{"formula": "rubidium magnesium triiodide", "sg": "No. 194", "xc": "r2SCAN+rVV10", "average effective mass of the heavier carrier [mₑ]": 1.01, "average effective mass m* of the heavier charge carrier relative to that of the lighter one": 1.97}